| Crystal | Space group | Case | Theory | Distance between F and its nearest neighbor Sb in the +1 charge state [angstrom] | F off-site displacement, q = +1 [angstrom] | Distance between F and its nearest neighbor Sb in the -1 charge state [angstrom] | F off-site displacement, q = -1 [angstrom] |
|---|---|---|---|---|---|---|---|
| rhombohedral Sb$_2$Te$_3$ | No. 166 | F dopant on a Te site, at the 3a Wyckoff position with 6 Sb nearest neighbours, average distance 3.16 Å | HSE | 2.23 | 1.18 | 2.23 | 1.25 |